Computed values

compound  symmetry  case  method  remark  result
amorphous InGaZnO$_4$ generated with a cooling rate of 3 K/ps  -  O atom (neighbours Ga at 1.90 Å (which has 4 O), In at 2.20 Å (7 O), In at 2.21 Å (6 O), In at 2.57 Å (6 O); 3.27 Å from the defect) at an O vacancy (charge 0; the missing O was bonded to 2 Ga and 1 Zn; nearest metals Ga at 1.4 Å, Zn at 1.4 Å, Ga at 2.1 Å, Zn at 3.5 Å and Zn at 3.6 Å)  LAK with a full core hole on r2SCAN geometries  such values missed their lab check; a learned potential made the glass  O K-edge onset energy relative to that of the same atom in the defect-free cell -0.15 eV; O K-edge XAS centroid shift vs. the same atom in the defect-free structure 0.08 eV
the reaction Ti(CH3CH(CH3)O)3(NH3)* → Ti(CH3CH(CH3)O)2(NH3)* + CH3CH(CH3)O* on N/Ti-terminated TiN(100)  -  -  r2SCAN+rVV10//rev-vdW-DF2  this method puts whole depositions too far uphill  reaction energy E$_{rxn}$, non-interacting separate adsorbates 0.96 eV
Pt(111) (clean surface)  -  reaction [C5H14NSi]* + HfCl4 → Cl* + [C5H14NSi]HfCl3* at a full inhibitor layer of (dimethylamino)trimethylsilane (bound by SiMe3(NMe2) → SiC5H14N* + ½ H2; 1.8 per nm²), 1.67 nm² supercell  optB88-vdW//r2SCAN+rVV10  not checked against measurements; the top may be a constrained point on the way into the layer  energy of the transition state with respect to the separated reactants -0.27 eV
pair of neutral Na and Ga atoms in vacuum  -  lowest electronic state identified  scalar-relativistic r2SCAN  -  highest occupied molecular orbital (HOMO) energy at r = 0.45 Å -5.22 eV; highest occupied molecular orbital (HOMO) energy at r = 0.5 Å -4.44 eV; highest occupied molecular orbital (HOMO) energy at r = 0.6 Å -4.76 eV; highest occupied molecular orbital (HOMO) energy at r = 0.7 Å -4.42 eV; highest occupied molecular orbital (HOMO) energy at r = 0.8 Å -4.86 eV; highest occupied molecular orbital (HOMO) energy at r = 0.9 Å -4.41 eV
otherwise chlorine-terminated Si(001) 2x1 surface  -  reaction Ge2H6(g) → GeH3* + GeH3* (dissociative adsorption) at the two atoms of one dimer (bare Si and bare Si), 2.36 nm² surface cell  r2SCAN+rVV10  -  length of the shorter of the two newly formed Ge–Si bonds in the product 2.39 Å; length of the longer of the two newly formed Ge–Si bonds in the product 2.39 Å
V_OH defect (one H inside an O vacancy) in a-In-Ga-Zn-O with In:Ga:Zn = 2:1:1  -  site-averaged, E$_F$ at the CBM, relative to ½O$_2$ and ½H$_2$  DD-PBE0  a learned potential made the glass; not checked against measurements  formation energy in charge state +1 3.46 eV
polar o-Hf$_{0.5}$Zr$_{0.5}$O$_2$ with 12.5% of the cations replaced by Ga and 3.12% of the O sites left vacant as compensation  -  film orientation (111), biaxial strain 0%, alloy model: one Hf$_{14}$Zr$_{14}$Ga$_4$O$_{62}$ SQS, domain state: single, tensor axes: 1 = long axis, 3 = P direction from the fluorite reference  DFT (r2SCAN)  not checked against measurements; the polar phase is strongly distorted  elastic constant C$_{11}$ 301 GPa; elastic constant C$_{22}$ 360 GPa; elastic constant C$_{33}$ 366 GPa; elastic constant C$_{23}$ 124 GPa; elastic constant C$_{13}$ 84 GPa; elastic constant C$_{12}$ 118 GPa
wz-AlN with a cation-site B concentration of 8.33%  -  Al$_{44}$B$_4$N$_{48}$ SQS (one configuration), (0001) film strained biaxially by +2%, homogeneous +P to -P or reverse switching through the layered hexagonal structure  HSE06 on r2SCAN+rVV10 geometries  -  theoretical E$_{gap}$ (at the transition state) 4.66 eV
β-Si$_3$N$_4$  -  Ta atom occupying a Si lattice site (Ta$_{\mathrm{Si}}$), total spin moment of 1 μB in the -2 charge state and 0 μB in the -3 charge state  DD-r2SCAN  one vibration describes it poorly; such barriers missed their lab check, and real ones can be far lower  classical electron trapping barrier from configuration-coordinate potential energy curves, defect charge -2 before capture 0.34 eV; Marcus activation energy for electron capture by the defect in charge state -2 0.08 eV
(42$\bar{6}$1) twin boundary in hexagonal close-packed ruthenium  -  -  LAK + Landauer transport  the same calculation in r2SCAN missed its lab check  areal resistance 0.694 fΩ m²; average reflection probability R 50.7 %; conductance per area from the Landauer formula 0.7303 ×10¹⁵ S/m²
clean (10$\bar{1}$0) surface of GaN  -  neutral Ca atom on Ga's site, 1.32 nm² surface cell  r2SCAN+rVV10  includes a rearrangement of the surface  Bader charge of the Ca atom (in the top atomic layer) 1.54 e
Ga$_2$O$_3$ in the amorphous state  -  Ga atom (bonded to 4 O; to 5 O without the defect; 3.21 Å from the defect) at an O vacancy (charge 0; the missing O was bonded to 3 Ga; nearest metals Ga at 1.7 Å, Ga at 1.9 Å, Ga at 3.1 Å, Ga at 3.2 Å and Ga at 3.7 Å)  DFT (r2SCAN)  such values missed their lab check; a learned potential made the glass; includes a lasting rearrangement of the glass  quadrupole interaction constant C_Q of the ⁷¹Ga nucleus -15.9 MHz; asymmetry η$_Q$ of the quadrupole coupling tensor 0.88
electron-impact ion-pair formation from gas-phase MoCl$_5$(NH$_2$) giving MoCl$_4$(NH$_2$)⁺ and Cl⁻  -  -  ωB97M-V//ωB97X-D3(BJ)  not checked against measurements  thermodynamic threshold energy at 0 K 6.48 eV
amorphous In2O3  -  O atom (neighbours In at 2.09 Å (which has 6 O), In at 2.14 Å (5 O), In at 2.17 Å (6 O), In at 2.20 Å (5 O); 3.01 Å from the defect) at an O vacancy (charge 0; the missing O was bonded to 4 In; nearest metals In at 1.6 Å, In at 1.8 Å, In at 2.2 Å, In at 2.5 Å and In at 3.6 Å)  r2SCAN with half a core hole  such values missed their lab check; a learned potential made the glass  O K-edge onset energy relative to that of the same atom in the defect-free cell -0.37 eV; O K-edge XAS centroid shift vs. the same atom in the defect-free structure 0.46 eV
hydroxylated (101) face of α-cristobalite SiO$_2$ with 4.9 OH nm⁻² present as single silanols  -  band of the bend of OH bonded to Hf and Si (the lower in wavenumber of 2 such; one mode per cell) at the reacting site before the step Hf-O-H* + ZrCl4 → Hf-O-ZrCl3* + HCl (earlier: HfCl4 binds at O-H and loses Cl as HCl, then H2O replaces the grafted group's Cl with OH, releasing HCl (three times)), cell area 1.6 nm²  rev-vdW-DF2  such values missed their lab check in r2SCAN+rVV10; less sure, as it couples to atoms that were held  harmonic frequency 498 cm^-1
NH$_2$ adsorbate on Ir(111) with an existing adlayer of 1.9 C5H4Me per nm²  -  surface cell area 1.61 nm²  rev-vdW-DF2  -  d(N_ads–Ir_surf), shortest 2.10 Å; d(N–H) in the adsorbate 1.02 Å
AbA BcB CbC polytype of 3-layer WS$_2$  -  site letters run upward through the stack, cations lowercase and anions uppercase  HSE06-D3(BJ) on r2SCAN+rVV10 geometries  not checked against measurements  ΔV (top vacuum − bottom vacuum) -48.8 mV; out-of-plane 2D polarisation (positive upwards) -0.432 pC/m
Sc single atom on pristine 1H-phase TaS$_2$ monolayer, free-standing  -  -  rev-vdW-DF2  the same calculation in r2SCAN+rVV10 missed its lab check  E$_b$ at the lowest-energy site, relative to the free atom (positive = bound) 6.40 eV; E$_{TS}$ − E$_{free}$ atom for penetration through the sheet -2.08 eV; energy of the Sc atom at its global minimum site, bulk Sc as reference -2.28 eV; E$_f$ of the penetration transition state (μ_Sc = bulk Sc) 2.04 eV
gas-phase dissociation C6H5F → C6H4F (SMILES Fc1[c]cccc1) + H  -  parent molecule: fluorobenzene  B2GP-PLYP-D3(BJ)//ωB97X-D3(BJ)  not checked against measurements  BDE(0 K) 4.89 eV
the gas-phase dissociative ionization e⁻ + ZrF(NMe2)2 → ZrF(NMe2)⁺ + NMe2 + 2 e⁻  -  -  r2SCAN-D4//ωB97X-D3(BJ)  not checked against measurements  thermodynamic threshold energy at 0 K 9.91 eV
pair of neutral B and I atoms in vacuum  -  lowest electronic state found, classical scattering, repulsive part of the potential, vs. center-of-mass energy  scalar-relativistic PBE0  not checked against measurements  diffusion cross-section Q⁽¹⁾ at E = 100 eV 2.95 Å²; diffusion cross-section Q⁽¹⁾ at E = 300 eV 1.59 Å²; diffusion cross-section Q⁽¹⁾ at E = 1000 eV 0.724 Å²; diffusion cross-section Q⁽¹⁾ at E = 3000 eV 0.302 Å²
the reaction RuH2(PF3)4(g) + 1/2 [AlCl3]2(g) + 1/2 H2(g) → RuAl(s) + 4 PF3(g) + 3 HCl(g)  -  -  RPBE//rev-vdW-DF2  this method missed its lab check, putting depositions too far uphill  E$_{elec}$(products) − E$_{elec}$(reactants) 3.75 eV; free energy of reaction, ΔG$_r$, at 200 °C and a partial pressure of 1 bar for each gas -0.14 eV; free energy of reaction, ΔG$_r$, at 300 °C and a partial pressure of 1 bar for each gas -0.88 eV; free energy of reaction, ΔG$_r$, at 400 °C and a partial pressure of 1 bar for each gas -1.62 eV
TaC  Fm-3m  H trapped at a vacancy of Ta, H next to 1 C  DFT (r2SCAN)  -  smallest ħω of the three localized H modes in a rigid host lattice 69 meV; intermediate ħω of the three localized H modes in a rigid host lattice 69 meV; energy of the highest of the three local vibrational modes of H in a frozen host lattice 356 meV
amorphous SiCN:H with a hydrogen content of 39 at.% (simulation cell Si$_{36}$N$_{22}$C$_{28}$H$_{54}$)  -  reaction Si-CH3 + H2O → Si-OH + CH4 of one molecule with one Si-CH3 bond, reaction product from one 1.87 Å bond picked for low TS energy, with 2 N and 2 C on the attacked Si and 3 H and 1 Si on the leaving C, whose other bonds made 109°, 110° and 114° with the reacting bond  r2SCAN+rVV10  the glass is a bond-switching model  Si(attacked)–O(molecule) distance 1.67 Å